First-principles data

Within ωB97M-V with measured sublimation enthalpies, the reaction Mo(C6H6)(CO)3(g) + 3/2 O2(g) → Mo(s) + C6H6(g) + 3 CO2(g) (remark: this method missed its lab check) is found to have an enthalpy change of the reaction at 298 K of -8.42 eV.